DFT results

At the HSE06 level, a neutral aluminum-on-cobalt antisite in MoCo₂Al (Fm3̄m) (32-atom cell, from the pure elements) (remark: doubtful: it includes the strain energy of another functional's geometry) shows a defect formation energy of 0.89 eV.
At the PET-MAD-S 1.6 (machine-learned potential) level, CaSnSe₂ (P4/mmm) shows a GH of 29.28 GPa, an isotropic Young's modulus in the Voigt–Reuss–Hill (VRH) scheme of 74.00 GPa, a formation energy referenced to the Fm3̄m phases of SnSe and CaSe of 11.14 meV per atom, a Poisson's ratio (Hill) of 0.264, a polycrystalline P-wave velocity of 4.316 km s⁻¹ and an aggregate shear-wave velocity VS of 2.445 km s⁻¹.
According to r2SCAN, TaV₂Ir₃Rh₃Co₃ (P1̄) has a formation energy of -0.36 eV per atom.
At the HISS level, LaCoGe₂(001) surface (Cmcm) (6.3 Å film) shows a DOS within ~0.2 eV of EF of 0.274 states/eV per atom.
According to r2SCAN, barium at the strontium position in SrTiVO₅ (C2/c) (1 in 4) (remark: doubtful: the cells may differ in a second way, such as a distortion that only some of them made, so their differences needn't come from the stated change) has a DOS within ~0.4 eV of EF of 0.182 states/eV per atom, a spin polarisation near the Fermi level of 92.73 % and a largest single-site spin moment (m_max) of 1.028 Bohr magnetons.
At the r2SCAN+rVV10 level, tungsten at the chromium position in Ti₂CrPt₉ (P4/mmm) (1 in 4) (remark: doubtful) shows a net spin magnetic moment per cell of 11.59 Bohr magnetons.
According to vdW-DF3-opt2, sodium at the zinc position in kesterite copper zinc germanium sulfide (I4̄) (1 in 4) (remark: doubtful: it includes the strain energy of another functional's geometry) has a ΔE_sub of 0.30 eV.
At the WC level, GaSiO3 (P-31m) shows a calculated energy band gap of 3.73 eV.